1. Li3CrO4 (P212121): r2SCAN+U μ_0M 0.14 T
2. VCo3Ni4 (I4/mmm): r2SCAN meta-GGA μ_0M 0.88 T, spin polarization of the density of states at the Fermi level -34 %
3. KAmNb4O12 (Amm2): r2SCAN meta-GGA μ_0M 0.29 T
4. YNp5P6 (C2/m): r2SCAN meta-GGA μ_0M 0.79 T, spin polarization of the density of states at the Fermi level 37 %
5. Ba6P2N (P21/c): r2SCAN+rVV10 μ_0M 0.037 T
6. Ba3Sr7Ca2 (P2/m): r2SCAN meta-GGA μ_0M 0.001 T, spin polarization of the density of states at the Fermi level -6 %
7. V2Co9Ga (P4/mmm): r2SCAN meta-GGA μ_0M 0.71 T, spin polarization of the density of states at the Fermi level -80 %
8. Co2NiZnN (P4/mmm): r2SCAN meta-GGA μ_0M 0.69 T, spin polarization of the density of states at the Fermi level -62 %
9. VNi2Pt2 (C2/c): r2SCAN meta-GGA μ_0M 0.001 T, spin polarization of the density of states at the Fermi level -10 %
10. Ni3CrS4 (P-43m): r2SCAN meta-GGA μ_0M 0.15 T, spin polarization of the density of states at the Fermi level -73 %
11. CoMn3O8 (R-3m): r2SCAN+U+rVV10 μ_0M 0.94 T
12. Rb3CeSb2Te6 (C2/m): r2SCAN+rVV10 μ_0M 0.026 T
13. Sr2LaFe2O7 (I4/mmm): r2SCAN+U μ_0M 0.69 T, spin polarization of the density of states at the Fermi level 100 %
14. RbPu2Br5 (I4/mcm): r2SCAN+rVV10 μ_0M 0.58 T, spin polarization of the density of states at the Fermi level 100 %
15. La2CuIn3 (Pmm2): r2SCAN meta-GGA μ_0M 0.026 T, spin polarization of the density of states at the Fermi level -3 %
16. CrSnMoO6 (P42nm): r2SCAN+U μ_0M 0.47 T